Relaxed structures from a DFT study of Ga on As's site next to interstitial H in GaAs (F-43m)

They can include metastable forms and reference structures, such as a clean host or a free molecule. Learned potentials proposed many of the starting structures, and made any amorphous part.

A periodic cell (As127Ga129H, charge +1, net moment 2 μB), relaxed in r2SCAN:
257
Lattice="-11.3358 11.3358 11.3358 11.3358 -11.3358 11.3358 11.3358 11.3358 -11.3358" pbc="T T T"
As 12.754 9.915 -9.917
As 9.918 12.751 -9.917
Ga 11.331 8.499 -8.5
Ga 8.498 11.332 -8.498
As 12.752 7.085 -7.086
As 9.918 9.918 -7.084
As 7.083 12.754 -7.085
Ga 5.676 5.667 -5.652
Ga 11.334 5.668 -5.67
Ga 16.998 5.67 -5.67
Ga 8.5 8.5 -5.668
Ga 14.167 8.502 -5.67
Ga 5.666 11.339 -5.667
Ga 5.668 17.001 -5.667
As 18.415 4.253 -4.251
As 4.258 7.102 -4.25
As 9.919 7.086 -4.253
As 15.584 7.085 -4.253
As 7.089 9.926 -4.255
As 4.25 12.755 -4.251
As 4.25 18.417 -4.251
Ga 11.334 2.835 -2.836
Ga 16.998 2.833 -2.835
Ga 8.508 5.67 -2.833
Ga 14.169 5.662 -2.842
Ga 5.681 8.521 -2.823
Ga 11.336 8.502 -2.837
Ga 2.833 11.343 -2.833
Ga 8.505 11.341 -2.833
Ga 5.667 14.172 -2.835
Ga 2.875 5.753 -2.75
As 1.42 1.416 -1.418
As 12.752 1.418 -1.42
As 4.259 4.243 -1.413
As 15.584 4.249 -1.42
As 9.919 4.25 -1.417
As 1.408 7.13 -1.375
As 7.087 7.086 -1.418
As 12.749 7.074 -1.429
As 4.251 9.927 -1.414
As 9.917 9.918 -1.421
As 1.416 12.756 -1.417
As 7.085 12.755 -1.419
As 4.249 15.586 -1.418
As 1.415 18.419 -1.417
Ga 5.664 0.001 -0.002
Ga 11.332 0.005 -0.006
Ga 16.997 -0.004 0.002
Ga 2.83 2.837 0.007
Ga 8.502 2.834 -0.003
Ga 14.167 2.834 -0.002
Ga 19.796 2.822 0.039
Ga -0.005 5.682 0.023
Ga 5.679 5.676 0.009
Ga 11.336 5.666 -0.001
Ga 16.996 5.666 -0.001
Ga 2.842 8.539 0.034
Ga 8.505 8.505 0.002
Ga 14.171 8.482 -0.021
Ga -0.001 11.343 0.001
Ga 5.671 11.344 0.004
Ga 11.336 11.333 -0.005
Ga 2.833 14.172 0
Ga -0.002 17.002 0
Ga 2.832 19.835 -0.002
Ga -0.007 22.661 0.007
As 7.083 -1.416 1.415
As 12.755 -1.41 1.41
As 18.418 -1.418 1.417
As 4.249 1.417 1.417
As 9.918 1.419 1.415
As 15.584 1.418 1.416
As 7.088 4.247 1.42
As 12.751 4.25 1.415
As 1.415 4.253 1.42
As 18.399 4.257 1.437
As -1.425 7.094 1.429
As 4.251 7.086 1.419
As 9.917 7.082 1.415
As 15.583 7.08 1.414
As 1.411 9.938 1.435
As 7.084 9.92 1.417
As 12.746 9.886 1.385
As 9.917 12.75 1.414
As -1.416 12.756 1.416
As 4.25 12.756 1.418
As 1.416 15.588 1.416
As 7.08 15.583 1.412
As -1.419 18.42 1.417
As 4.249 18.419 1.416
Ga 5.662 -2.831 2.829
Ga 11.323 -2.815 2.819
Ga 16.999 -2.835 2.836
Ga 2.831 0 2.834
Ga 8.495 0.008 2.828
Ga 14.167 0.004 2.833
Ga -0.001 2.833 2.838
Ga 5.664 2.837 2.834
Ga 11.334 2.836 2.832
Ga 16.989 2.831 2.847
Ga -2.835 5.666 2.84
Ga 2.834 5.67 2.838
Ga 8.503 5.67 2.836
Ga 14.167 5.665 2.832
Ga 0 8.507 2.841
Ga 5.67 8.505 2.838
Ga 11.334 8.497 2.833
Ga -2.828 11.332 2.827
Ga 2.836 11.348 2.845
Ga 8.502 11.337 2.835
Ga 0 14.171 2.833
Ga 5.666 14.173 2.835
Ga -2.836 17.002 2.835
Ga 2.831 17.004 2.833
As 7.081 -4.25 4.249
As 12.75 -4.234 4.242
As 4.249 -1.416 4.25
As 9.914 -1.409 4.249
As 15.586 -1.413 4.25
As 7.081 1.42 4.25
As 12.751 1.42 4.25
As 12.75 7.082 4.249
As -4.243 12.746 4.244
As -1.417 15.588 4.249
As 18.416 -4.252 4.252
As 1.416 1.416 4.251
As -1.417 4.249 4.252
As 4.249 4.252 4.251
As 9.918 4.25 4.25
As 15.578 4.253 4.257
As -4.25 7.08 4.253
As 1.417 7.085 4.252
As 7.084 7.083 4.251
As -1.417 9.92 4.254
As 4.25 9.919 4.251
As 9.917 9.917 4.251
As 1.414 12.758 4.255
As 7.082 12.752 4.25
As 4.248 15.588 4.25
Ga 11.249 -5.583 5.625
Ga 8.465 -2.797 5.657
Ga 14.165 -2.821 5.67
Ga -0.001 0 5.668
Ga 5.655 0.012 5.664
Ga 11.333 0.007 5.666
Ga -2.835 2.834 5.669
Ga 2.831 2.835 5.667
Ga 8.499 2.836 5.667
Ga 14.165 2.835 5.671
Ga 0.005 5.662 5.667
Ga 5.667 5.668 5.668
Ga 11.334 5.668 5.668
Ga -2.816 8.482 5.665
Ga 2.833 8.502 5.669
Ga 8.501 8.499 5.668
Ga 14.175 8.493 5.66
Ga -5.615 11.279 5.653
Ga 0.001 11.336 5.669
Ga 5.665 11.336 5.669
Ga 11.345 11.324 5.669
Ga -2.828 14.164 5.661
Ga 2.833 14.171 5.668
Ga 8.492 14.173 5.669
As 9.875 -4.206 7.092
As 1.416 -1.417 7.083
As 7.065 -1.397 7.089
As 12.749 -1.41 7.087
As -1.416 1.418 7.083
As 4.244 1.422 7.086
As 9.917 1.42 7.083
As -4.252 4.25 7.084
As 1.419 4.249 7.085
As 7.083 4.252 7.084
As 12.75 4.251 7.086
As -1.407 7.074 7.086
As 4.25 7.085 7.083
As 9.916 7.083 7.084
As -4.222 9.886 7.089
As 1.417 9.919 7.084
As 7.08 9.915 7.081
As 12.755 9.907 7.08
As -7.011 12.68 7.083
As -1.416 12.752 7.085
As 4.249 12.752 7.084
As -4.24 15.585 7.083
As 1.415 15.585 7.081
Ga 12.535 -6.847 7.301
Ga 8.476 -5.654 8.505
Ga 5.658 -2.829 8.5
Ga 11.328 -2.814 8.508
Ga 2.831 0 8.499
Ga 8.499 0.007 8.5
Ga 0 2.835 8.501
Ga 5.667 2.835 8.499
Ga 11.334 2.835 8.501
Ga -2.835 5.666 8.499
Ga 2.834 5.668 8.501
Ga 8.499 5.666 8.502
Ga 14.168 5.668 8.501
Ga -5.669 8.497 8.501
Ga 0.001 8.501 8.499
Ga 5.664 8.499 8.505
Ga 11.334 8.495 8.502
Ga -2.831 11.333 8.5
Ga 2.831 11.335 8.501
Ga 8.493 11.325 8.507
Ga -5.655 14.171 8.493
Ga 11.228 -8.528 8.606
As 7.071 -4.241 9.924
As 4.246 -1.416 9.916
As 9.911 -1.406 9.924
As 1.415 1.416 9.916
As 7.084 1.42 9.916
As -1.419 4.25 9.916
As 4.251 4.252 9.916
As 9.919 4.252 9.916
As -4.252 7.082 9.919
As 1.417 7.085 9.917
As 7.083 7.084 9.919
As -7.087 9.918 9.918
As -1.415 9.918 9.918
As 4.248 9.918 9.918
As 9.919 9.916 9.917
As -4.25 12.75 9.918
As 7.081 12.751 9.918
As 9.861 -7.059 9.974
Ga 8.499 -2.831 11.337
Ga 5.673 -0.004 11.327
Ga -2.833 2.834 11.333
Ga 2.838 2.828 11.328
Ga 8.506 2.832 11.329
Ga -5.672 5.67 11.332
Ga -0.003 5.67 11.328
Ga 5.665 5.666 11.335
Ga -2.839 8.505 11.331
Ga 2.831 8.5 11.335
Ga 8.497 8.498 11.338
As 4.255 1.41 12.743
As 1.417 4.249 12.739
As 7.093 4.252 12.743
As -1.418 7.086 12.749
As 7.084 -1.418 12.752
As 4.248 7.084 12.755
Ga 2.846 -0.057 14.114
Ga 5.686 2.826 14.149
Ga 5.674 -2.847 14.162
Ga 0.007 2.835 14.154
Ga -2.845 5.676 14.156
Ga 2.816 5.667 14.16
As 1.416 1.343 15.51
As 4.259 -1.433 15.576
As -1.423 4.243 15.576
As 4.274 4.264 15.561
Ga 3.024 2.607 16.811
H 1.97 3.24 17.862
As -1.418 1.416 18.415
Ga 2.831 -0.012 19.826

A periodic cell (As127Ga129H, charge +1, net moment 2 μB), relaxed in HSE06:
257
Lattice="-11.367 11.367 11.367 11.367 -11.367 11.367 11.367 11.367 -11.367" pbc="T T T"
As 12.79 9.941 -9.942
As 9.945 12.786 -9.943
Ga 11.363 8.522 -8.522
Ga 8.522 11.362 -8.52
As 7.101 7.103 -7.103
As 12.788 7.104 -7.105
As 9.945 9.944 -7.103
As 7.104 12.789 -7.103
Ga 5.696 5.678 -5.67
Ga 11.367 5.683 -5.684
Ga 17.043 5.687 -5.686
Ga 8.525 8.523 -5.682
Ga 5.683 11.371 -5.682
Ga 5.684 17.047 -5.681
As 18.463 4.264 -4.262
As 4.275 7.125 -4.268
As 9.947 7.105 -4.264
As 7.11 9.954 -4.266
As 4.263 12.791 -4.262
As 4.263 18.467 -4.261
Ga 11.367 2.843 -2.843
Ga 17.044 2.839 -2.84
Ga 8.533 5.686 -2.84
Ga 14.208 5.678 -2.848
Ga 5.7 8.546 -2.83
Ga 11.368 8.525 -2.844
Ga 2.843 11.376 -2.839
Ga 8.53 11.372 -2.84
Ga 5.684 14.211 -2.841
Ga 2.841 17.049 -2.841
Ga 2.912 5.802 -2.727
As 12.788 1.422 -1.423
As 18.467 1.419 -1.421
As 4.274 4.25 -1.414
As 9.947 4.262 -1.421
As 15.627 4.26 -1.422
As 7.107 7.106 -1.421
As 12.785 7.093 -1.432
As 1.406 7.157 -1.371
As 9.945 9.945 -1.424
As 4.264 9.955 -1.417
As 1.421 12.792 -1.42
As 7.106 12.79 -1.421
As 4.262 15.629 -1.421
As 1.42 18.469 -1.419
Ga 5.681 0.001 -0.002
Ga 11.364 0.005 -0.005
Ga 17.045 -0.005 0.003
Ga 2.838 2.846 0.013
Ga 8.527 2.842 -0.002
Ga 14.206 2.841 0
Ga 19.849 2.828 0.042
Ga -0.003 5.695 0.03
Ga 5.697 5.692 0.011
Ga 11.368 5.682 0
Ga 17.042 5.681 0
Ga 8.529 8.529 0.003
Ga 14.21 8.505 -0.02
Ga 2.853 8.566 0.039
Ga 0.001 11.376 0.002
Ga 5.688 11.375 0.005
Ga 2.842 14.211 0.002
Ga -0.001 17.049 0.001
Ga 2.841 19.889 -0.001
Ga -0.007 22.72 0.01
As 7.103 -1.42 1.419
As 12.791 -1.413 1.415
As 18.469 -1.423 1.422
As 4.262 1.42 1.422
As 9.946 1.423 1.419
As 15.628 1.422 1.421
As 1.42 4.264 1.429
As 7.108 4.259 1.424
As 12.787 4.261 1.42
As 18.449 4.268 1.442
As -1.428 7.114 1.434
As 4.264 7.106 1.424
As 9.945 7.101 1.42
As 15.626 7.099 1.418
As 7.105 9.947 1.422
As 12.782 9.913 1.39
As 1.415 9.967 1.441
As -1.419 12.792 1.421
As 4.263 12.791 1.423
As 9.946 12.785 1.419
As 1.421 15.631 1.421
As 7.1 15.626 1.417
As -1.422 18.471 1.422
As 4.261 18.47 1.42
Ga 5.678 -2.839 2.837
Ga 11.355 -2.821 2.825
Ga 17.047 -2.843 2.845
Ga 2.84 0 2.843
Ga 8.519 0.008 2.836
Ga 14.206 0.004 2.842
Ga -0.002 2.839 2.848
Ga 5.681 2.844 2.843
Ga 11.366 2.844 2.841
Ga -2.842 5.681 2.85
Ga 2.844 5.687 2.848
Ga 8.527 5.685 2.844
Ga 14.206 5.68 2.841
Ga 5.688 8.528 2.847
Ga 11.366 8.519 2.841
Ga -2.833 11.363 2.835
Ga 8.527 11.368 2.844
Ga 0.002 14.211 2.842
Ga 5.682 14.211 2.844
Ga -2.842 17.049 2.843
Ga 2.84 17.051 2.841
Ga 17.036 2.839 2.856
Ga 0.001 8.53 2.851
Ga 2.845 11.38 2.854
As 7.1 -4.261 4.261
As 12.793 -4.242 4.25
As 4.261 -1.42 4.262
As 9.942 -1.412 4.261
As 15.63 -1.416 4.262
As 1.42 1.419 4.264
As 7.101 1.424 4.262
As 12.787 1.424 4.262
As -1.42 4.26 4.265
As 4.262 4.263 4.264
As 9.946 4.262 4.263
As 15.622 4.264 4.27
As -4.26 7.099 4.266
As 1.422 7.105 4.265
As 7.104 7.103 4.264
As 12.786 7.1 4.262
As -1.419 9.947 4.267
As 4.263 9.947 4.264
As 9.945 9.944 4.263
As -4.253 12.78 4.256
As 1.419 12.794 4.268
As 7.103 12.787 4.263
As -1.42 15.63 4.261
As 4.261 15.63 4.263
Ga 11.252 -5.565 5.613
Ga 2.839 -2.841 5.682
Ga 8.486 -2.801 5.672
Ga 14.204 -2.823 5.687
Ga -0.001 -0.001 5.685
Ga 5.67 0.013 5.68
Ga 11.363 0.009 5.682
Ga -2.842 2.841 5.686
Ga 2.84 2.843 5.683
Ga 8.523 2.845 5.683
Ga 14.204 2.843 5.688
Ga 0.006 5.678 5.684
Ga 5.683 5.684 5.685
Ga 11.366 5.682 5.684
Ga -2.822 8.505 5.682
Ga 2.843 8.526 5.686
Ga 8.526 8.522 5.684
Ga 14.216 8.514 5.676
Ga -5.628 11.308 5.668
Ga 0.002 11.367 5.686
Ga 5.682 11.367 5.685
Ga 11.381 11.351 5.682
Ga -2.834 14.202 5.677
Ga 2.841 14.21 5.685
Ga 8.512 14.213 5.687
As 4.26 -4.262 7.103
As 9.896 -4.21 7.119
As 1.42 -1.421 7.103
As 7.083 -1.4 7.11
As 12.785 -1.409 7.107
As -1.419 1.422 7.104
As 4.256 1.427 7.106
As 9.944 1.425 7.104
As -4.262 4.261 7.105
As 1.423 4.261 7.105
As 7.104 4.264 7.104
As 12.785 4.263 7.106
As -1.41 7.093 7.107
As 4.262 7.104 7.104
As 9.944 7.102 7.105
As -4.232 9.913 7.11
As 1.422 9.946 7.105
As 7.1 9.941 7.101
As 12.791 9.931 7.101
As -7.028 12.712 7.102
As -1.419 12.787 7.105
As 4.261 12.786 7.104
As 9.942 12.782 7.093
As -4.249 15.627 7.103
As 1.419 15.628 7.102
Ga 12.559 -6.85 7.332
Ga 8.495 -5.672 8.528
Ga 5.674 -2.837 8.524
Ga 11.36 -2.814 8.531
Ga 2.839 0 8.523
Ga 8.522 0.009 8.524
Ga 0.001 2.843 8.525
Ga 5.683 2.844 8.523
Ga 11.366 2.843 8.525
Ga -2.842 5.682 8.524
Ga 2.842 5.683 8.525
Ga 8.523 5.682 8.526
Ga -5.683 8.519 8.525
Ga 0.002 8.525 8.524
Ga 5.68 8.522 8.529
Ga 11.365 8.517 8.526
Ga -2.837 11.364 8.524
Ga 2.84 11.366 8.526
Ga 8.515 11.353 8.532
Ga -5.666 14.207 8.513
Ga 11.234 -8.584 8.657
As 4.258 -1.42 9.944
As 1.419 1.42 9.944
As 7.104 1.425 9.944
As -1.422 4.262 9.945
As 4.263 4.263 9.944
As 9.947 4.264 9.944
As -4.262 7.101 9.947
As 1.422 7.105 9.945
As 7.103 7.104 9.947
As -7.105 9.944 9.946
As -1.418 9.945 9.947
As 4.261 9.944 9.946
As 9.947 9.942 9.945
As -9.935 12.782 9.95
As -4.261 12.785 9.946
As 9.886 -7.075 10.005
As 7.091 -4.253 9.953
As 9.939 -1.408 9.953
Ga 8.523 -2.839 11.369
Ga 0.001 -0.003 11.362
Ga 5.69 -0.004 11.358
Ga -2.84 2.842 11.365
Ga 2.848 2.835 11.358
Ga 8.531 2.841 11.361
Ga -5.686 5.685 11.365
Ga -0.003 5.686 11.359
Ga 5.682 5.682 11.367
Ga -2.846 8.529 11.363
Ga 2.84 8.523 11.367
Ga 8.521 8.521 11.37
As 7.104 -1.422 12.787
As 4.268 1.413 12.778
As 1.422 4.26 12.774
As 7.113 4.264 12.778
As -1.421 7.106 12.785
As 4.261 7.103 12.791
Ga 5.69 -2.856 14.201
Ga 2.856 -0.058 14.153
Ga 0.012 2.84 14.191
Ga 5.705 2.832 14.187
Ga -2.854 5.692 14.195
Ga 2.828 5.678 14.196
As 4.273 -1.438 15.619
As 1.423 1.346 15.554
As -1.428 4.25 15.618
As 4.288 4.272 15.604
Ga 3.033 2.613 16.859
H 1.978 3.254 17.919
Ga 2.843 -0.016 19.878

A periodic cell (As127Ga129H, charge +1), relaxed in HSE06:
257
Lattice="-11.367 11.367 11.367 11.367 -11.367 11.367 11.367 11.367 -11.367" pbc="T T T"
Ga 11.353 11.351 -11.341
As 12.788 9.938 -9.934
As 9.937 12.782 -9.93
Ga 11.367 8.519 -8.518
Ga 8.52 11.362 -8.514
As 12.788 7.1 -7.1
As 9.949 9.945 -7.102
As 7.102 12.79 -7.1
Ga 5.713 5.696 -5.68
Ga 11.366 5.681 -5.68
Ga 17.04 5.68 -5.682
Ga 8.533 8.529 -5.681
Ga 14.207 8.524 -5.685
Ga 5.688 11.374 -5.678
As 7.113 4.267 -4.261
As 12.785 4.259 -4.261
As 18.454 4.256 -4.256
As 9.947 7.104 -4.261
As 15.626 7.102 -4.264
As 4.334 7.166 -4.269
As 7.13 9.97 -4.265
As 4.264 12.792 -4.26
Ga 11.364 2.839 -2.84
Ga 17.038 2.829 -2.828
Ga 5.675 2.885 -2.83
Ga 8.531 5.69 -2.834
Ga 14.207 5.676 -2.845
Ga 2.921 5.82 -2.828
Ga 11.369 8.524 -2.844
Ga 5.73 8.568 -2.828
Ga 2.854 11.378 -2.828
Ga 8.542 11.383 -2.842
Ga 5.685 14.213 -2.842
Ga 2.843 17.053 -2.84
As 7.089 1.43 -1.427
As 12.787 1.42 -1.42
As 18.463 1.412 -1.411
As 4.267 4.299 -1.399
As 9.945 4.259 -1.419
As 15.626 4.262 -1.417
As 1.449 7.141 -1.371
As 7.112 7.109 -1.412
As 12.785 7.093 -1.431
As 9.947 9.946 -1.425
As 4.271 9.954 -1.411
As 1.421 12.791 -1.417
As 7.106 12.791 -1.424
As 4.263 15.63 -1.42
As 1.424 18.472 -1.419
Ga 5.675 0.008 -0.003
Ga 11.358 0.004 -0.004
Ga 17.042 -0.006 0.005
Ga 8.518 2.844 -0.001
Ga 14.205 2.841 0.003
Ga 19.856 2.831 0.043
Ga 2.83 2.853 -0.006
Ga 0.004 5.679 0
Ga 5.699 5.696 0.026
Ga 11.367 5.679 -0.001
Ga 17.046 5.679 0.008
Ga 8.533 8.528 0.005
Ga 14.212 8.504 -0.02
Ga 2.852 8.56 0.042
Ga 0.003 11.371 0.008
Ga 5.689 11.375 0.005
Ga 2.842 14.212 0.003
Ga 0.004 17.05 -0.001
As 7.101 -1.418 1.418
As 12.795 -1.414 1.413
As 18.47 -1.422 1.422
As 4.255 1.428 1.414
As 9.943 1.421 1.421
As 15.627 1.423 1.422
As 1.419 4.264 1.427
As 7.112 4.261 1.433
As 12.786 4.262 1.422
As 18.45 4.264 1.445
As -1.418 7.101 1.421
As 4.268 7.113 1.437
As 9.947 7.099 1.42
As 7.105 9.947 1.422
As 12.782 9.915 1.388
As 1.419 9.967 1.445
As -1.422 12.789 1.423
As 4.26 12.79 1.422
As 9.939 12.781 1.408
As 1.421 15.63 1.422
As 7.097 15.621 1.413
As -1.416 18.47 1.42
Ga 5.682 -2.838 2.839
Ga 17.054 -2.841 2.842
Ga 2.841 0.003 2.84
Ga 8.521 0.001 2.839
Ga 14.209 0.008 2.843
Ga -0.003 2.84 2.846
Ga 5.68 2.842 2.84
Ga 11.365 2.844 2.841
Ga -2.842 5.683 2.845
Ga 2.843 5.686 2.846
Ga 8.531 5.683 2.849
Ga 14.207 5.682 2.843
Ga 0 8.525 2.845
Ga 11.368 8.514 2.837
Ga -2.839 11.361 2.841
Ga 8.524 11.362 2.842
Ga 0.001 14.21 2.843
Ga 5.674 14.208 2.843
Ga -2.831 17.049 2.837
Ga 2.839 17.052 2.841
Ga 17.037 2.841 2.857
Ga 5.688 8.53 2.853
Ga 2.842 11.38 2.857
As 12.848 -4.248 4.247
As 4.263 -1.422 4.262
As 9.953 -1.423 4.267
As 15.636 -1.411 4.256
As 1.422 1.42 4.263
As 7.105 1.419 4.262
As 12.787 1.424 4.262
As -1.422 4.264 4.264
As 4.263 4.26 4.263
As 9.95 4.262 4.267
As 15.622 4.265 4.271
As -4.263 7.105 4.265
As 1.419 7.105 4.264
As 7.105 7.1 4.265
As 12.788 7.103 4.263
As -1.422 9.946 4.265
As 4.26 9.948 4.267
As 9.941 9.933 4.255
As -4.26 12.788 4.261
As 1.418 12.795 4.271
As 7.094 12.781 4.256
As -1.42 15.629 4.263
As 4.259 15.63 4.262
As -4.25 18.476 4.255
Ga 8.513 -2.831 5.677
Ga 14.239 -2.805 5.712
Ga 0.003 0.001 5.683
Ga 5.685 -0.002 5.678
Ga 11.37 0.01 5.685
Ga -2.842 2.845 5.684
Ga 2.843 2.84 5.681
Ga 8.525 2.843 5.682
Ga 14.207 2.844 5.688
Ga -5.685 5.684 5.684
Ga -0.005 5.688 5.682
Ga 5.682 5.68 5.683
Ga 11.369 5.683 5.687
Ga -2.853 8.536 5.682
Ga 2.838 8.525 5.684
Ga 8.521 8.517 5.686
Ga 14.209 8.52 5.682
Ga 11.354 11.337 5.687
Ga -0.002 11.367 5.684
Ga 5.676 11.362 5.689
Ga -2.838 14.208 5.682
Ga 2.839 14.21 5.688
Ga 8.488 14.178 5.713
As 1.421 -1.423 7.102
As 7.106 -1.423 7.113
As 12.794 -1.404 7.111
As -1.412 1.43 7.101
As 4.265 1.417 7.103
As 9.948 1.423 7.103
As -4.263 4.265 7.104
As 1.419 4.264 7.099
As 7.105 4.262 7.102
As 12.791 4.265 7.106
As -7.104 7.106 7.105
As -1.43 7.113 7.102
As 4.253 7.095 7.101
As 9.946 7.103 7.105
As 1.418 9.946 7.104
As 7.08 9.92 7.102
As 12.783 9.936 7.106
As -4.281 9.964 7.104
As 9.884 12.716 7.098
As -1.423 12.787 7.105
As 4.258 12.786 7.106
As 9.946 -4.263 7.176
Ga 12.805 -7.122 7.518
Ga 5.681 -2.852 8.525
Ga 2.844 -0.005 8.519
Ga 8.535 0.002 8.525
Ga 0.004 2.846 8.52
Ga 5.688 2.839 8.519
Ga 11.374 2.843 8.522
Ga -2.846 5.689 8.521
Ga 2.837 5.678 8.52
Ga 8.526 5.681 8.523
Ga -5.693 8.535 8.524
Ga -0.006 8.529 8.521
Ga 5.667 8.508 8.525
Ga 11.36 8.519 8.533
Ga 8.482 11.32 8.539
Ga -2.852 11.376 8.524
Ga 2.837 11.365 8.525
Ga 8.499 -5.732 8.564
Ga 11.415 -2.816 8.564
As 4.264 -1.427 9.939
As 1.422 1.418 9.938
As 7.11 1.419 9.939
As -1.423 4.265 9.939
As 4.265 4.261 9.938
As 9.957 4.265 9.936
As -4.267 7.111 9.943
As 1.418 7.106 9.938
As 7.104 7.103 9.942
As -1.428 9.95 9.943
As 4.259 9.944 9.943
As -7.115 9.961 9.94
As 12.751 -9.951 9.968
As 9.908 -7.133 9.997
As 7.101 -4.264 9.952
As 9.947 -1.419 9.952
As 9.94 9.938 9.955
Ga 2.855 2.828 11.347
Ga 8.545 2.838 11.347
Ga 8.53 -2.847 11.371
Ga 0.003 -0.005 11.355
Ga 5.693 -0.01 11.353
Ga -2.841 2.843 11.356
Ga -5.688 5.691 11.363
Ga -0.003 5.685 11.35
Ga 5.688 5.68 11.355
Ga -8.528 8.531 11.366
Ga -2.848 8.531 11.362
Ga 2.84 8.524 11.356
Ga 8.522 8.517 11.372
As 4.26 -4.262 12.79
As 7.107 -1.424 12.786
As 4.272 1.41 12.772
As 1.426 4.257 12.761
As 7.135 4.268 12.755
As -7.105 7.107 12.788
As -1.418 7.101 12.785
As 4.269 7.111 12.775
Ga 5.689 -2.845 14.208
Ga 2.855 -0.058 14.15
Ga 0.024 2.82 14.163
Ga 5.74 2.827 14.15
Ga -2.863 5.688 14.185
Ga 2.863 5.659 14.163
Ga -0.006 8.545 14.185
As 4.262 -1.424 15.628
As 1.404 1.335 15.553
As -1.436 4.202 15.614
As 4.348 4.279 15.553
As -4.261 7.097 15.634
Ga 2.972 2.71 16.78
Ga -0.255 5.938 16.788
Ga 5.662 0.021 17.048
H 1.826 3.853 17.28
As 4.217 1.466 18.491
Ga 2.798 0.008 19.904
Ga -0.138 2.763 19.906
